Computed values

[r²SCAN+rVV10] wurtzite Al0.75Sc0.25N with oxygen substituted on 6.25% of anion sites and a compensating cation-vacancy concentration of 2.08% of cation sites, (0001) film at 0% biaxial strain, one quasi-random Al35Sc12N45O3 cell (remark: this method missed its lab check): electromechanical coupling coefficient k_t² = 14.1 %
[r2SCAN] wurtzite Al0.75Sc0.25N with 8.33% Y on the cation sublattice, (0001) film at +2% biaxial strain, one quasi-random Al32Sc12Y4N48 cell (remark: the same calculation in r2SCAN+rVV10 missed its lab check): electromechanical coupling coefficient k_t² = 24.4 %
[r²SCAN+rVV10] wurtzite Zn0.67Mg0.33O with 4.17% Sr on the cation sublattice, stress-free, one quasi-random Zn30Mg16Sr2O48 cell (remark: not checked against measurements): electromechanical coupling coefficient k_t² = 14.6 %
[r2SCAN] wurtzite GaN with Ca on 16.7% of the cation sites and Hf on 16.7% of the cation sites, stress-free, one quasi-random Ga32Ca8Hf8N48 cell (remark: not checked against measurements): electromechanical coupling coefficient k_t² = 5.9 %
[PBEsol] Si-doped wurtzite AlN with Si on 6.25% of cation sites and charge-compensating vacancies on 2.08% of cation sites, (0001) film at +1% biaxial strain, one quasi-random Al44Si3N48 cell (remark: the same calculation in r2SCAN+rVV10 missed its lab check): electromechanical coupling coefficient k_t² = 10.2 %
[LDA] wurtzite AlN with Ga on 8.33% of the cation sites and Gd on 8.33% of the cation sites, stress-free, one quasi-random Al40Ga4Gd4N48 cell (remark: the same calculation in r2SCAN+rVV10 missed its lab check): electromechanical coupling coefficient k_t² = 7.8 %
[LDA] Hf-doped wurtzite GaN with Hf on 12.5% of cation sites and charge-compensating vacancies on 4.17% of cation sites, stress-free, one quasi-random Ga40Hf6N48 cell (remark: not checked against measurements): electromechanical coupling coefficient k_t² = 4.8 %
[LDA] wurtzite AlN with 33.3% Lu on the cation sublattice, (0001) film at -3% biaxial strain, one quasi-random Al32Lu16N48 cell (remark: the same calculation in r2SCAN+rVV10 missed its lab check): electromechanical coupling coefficient k_t² = 6.6 %